Computed values

According to ωB97M-V//r2SCAN+rVV10, SiMe3(NHSiMe3) adsorbed on α-cristobalite SiO2(101) with 2.4 OSiMe3 and 2.4 OH per nm² (coverage 0.61 per nm², intact) (remark: not checked against measurements; one of several forms of this termination) has an E_ads (negative for stable adsorption) of -0.59 eV.
At the r2SCAN-D4//ωB97X-D3(BJ) level, the gas-phase dissociative electron attachment e⁻ + Sn(tBu)(NMe2)3 → Sn(NMe2)3 + tBu⁻ (remark: not checked against measurements) shows a thermochemical threshold at 0 K of 1.90 eV.
According to hybrid DFT (HSE06), polar orthorhombic Hf0.5Zr0.5O2 (space group 29) with cation-site Cr at 12.5% and compensating O vacancies on 3.12% of the O sublattice (stress-free, one quasi-random Hf14Zr14Cr4O62 cell) (remark: not checked against measurements) has a cell parameter a of 5.250 Å, a b lattice parameter of 5.022 Å and a c-axis length of 5.056 Å.
At the r2SCAN+rVV10 level, a short-circuited W(110)/Hf0.5Zr0.5O2(001)/W(110) capacitor with a polar Pca2_1 film (8 cation planes thick, ordered alloy, bcc W strained to fit the film, abrupt single-domain model, polarization counted from cubic fluorite, with 1 O added for each outermost cation at its top interface, polarized toward the top interface) (remark: not checked against measurements) shows an internal electric field along the film normal (positive along the polarization) of -0.4 MV/cm.